First-principles data

## FeB, (001) film, about 7 Å thick, with P for the outermost B
GGA-PBEsol results
mean nearest-neighbour (NN) spacing: 2.012 angstrom
vertical distance between the top and bottom atoms: 6.793 angstrom
distance from a substituted site to the nearest host atom in the film: 2.182 angstrom

## 3R-MoS2, 2D slab, 5 monolayers
PET-MAD-S 1.6+D3(BJ) (machine-learned potential) results
cleavage energy E_cl: 0.5 J/m^2

## FeMn in #221
GGA-PBEsol results
average Fermi velocity: 3.227 10⁵ m/s
spin polarisation near the Fermi level: 47.43 %
highest spin moment of any atom: 1.717 μ_B

## CdPbSn2Cl8, 2D slab
GGA-PBEsol results
electron affinity (EA): 4.2 eV